V6IrGe [Pm-3] was studied in hybrid DFT (HSE06), where its density of electronic states g(E) within roughly 0.2 eV on either side of the Fermi level equals 0.632 states/eV per atom, its modulus of rigidity (Hill average) equals 109.1 GPa, its polycrystalline Young's modulus (Hill) equals 283.9 GPa, its elastic modulus C11 equals 436.8 GPa, its elastic modulus C12 equals 137.9 GPa and its elastic modulus C44 equals 88.26 GPa.
Within SCAN, cubic Y6InBiO2 [Fm-3m, No. 225] is found to have an atomic volume of 21.8 Å^3/atom.